Simulation summary

1. monoclinic HfO2 (P21/c), Al on Hf's site next to interstitial Cu, charge +1, spin 1/2, about C1 symmetry, nucleus: O with 1 Cu at 1.92 Å and 3 Hf at 2.12 to 2.18 Å, 1.92 Å from the atom with the most spin: HSE06 p-orbital spin population in the atom's PAW sphere 0.063 electrons
2. alpha-Al<sub>2</sub>O<sub>3</sub>, Zr-C pair (ZrAl–CAl), charge -1, spin 1/2, about C1 symmetry, nucleus: O with 3 Al at 1.78 to 1.92 Å and 1 Zr at 2.82 Å, 2.7 Å from the atom with the most spin: HSE06 (remark: this charge is never the stable one) p-orbital spin population in the atom's PAW sphere 0.006 electrons